DFT results

Task: estimate the r2SCAN meta-GGA result for the (11$\bar{2}$0) surface of MgZn2-type Al$_{2}$Hf.
Answer: vacuum work function 4.3 eV